Computed values

Compound  Theory  Energy relative to the initial configuration [eV]
Si with 2 O and 1 S added and 1 host atom(s) removed (charge state +2, configuration 280280)  r²SCAN  -0.79